DFT results

## ordered V8Al0.5In0.5 in #12
GGA-PBEsol results
atomic volume: 14 Å³ per atom

## (110)-oriented MoTaW2 surface in #99, 6.7 Å film
HSE12s results
computed band gap Eg: 0.0 eV

## ordered Cd0.75Zn0.25Se in #121
GGA-PBEsol results
computed band gap Eg: 0.6 eV

## ordered SnS1.5Te0.5 in #12, two-dimensional crystal, 2 layers
HSE06+D3 results
conduction band minimum below the vacuum level: 5.1 eV